Simulation summary

HSE06 hybrid DFT run on YRh5SnP2 in P4/mmm, Si substituting for Sn, 1 in 4 finished: electronic density of states near the Fermi level (within about 0.4 eV) = 0.251 states/eV per atom
r2SCAN meta-GGA run on TiCoAl in #63 finished: electronic density of states near the Fermi level (within about 0.4 eV) = 0.722 states/eV per atom
HSE12 run on NbVW2 in F-43m, Fe substituting for W (next to 4 V and 4 W), 25% Fe finished: electronic density of states near the Fermi level (within about 0.4 eV) = 0.433 states/eV per atom
rev-vdW-DF2 run on Sc2TiN3 in I4/mmm, B substituting for N (next to 5 Sc and 1 Ti), 1 in 15 finished: electronic density of states near the Fermi level (within about 0.4 eV) = 0.192 states/eV per atom
HSE06 hybrid DFT run on VCr2AlB4 in Pmmm, Mn substituting for Cr, 1 in 8 finished: electronic density of states near the Fermi level (within about 0.4 eV) = 0.246 states/eV per atom
BLYP run on Ta2Mo in I4/mmm finished: electronic density of states near the Fermi level (within about 0.4 eV) = 0.916 states/eV per atom
DFT (PBEsol) run on AlB3As4 in #160 finished: electronic density of states near the Fermi level (within about 0.4 eV) = 0.098 states/eV per atom
r²SCAN+D3(BJ) run on Nb2O2F3 in #15, S_{O} center, 1 in every 8 substituted finished: electronic density of states near the Fermi level (within about 0.4 eV) = 0.297 states/eV per atom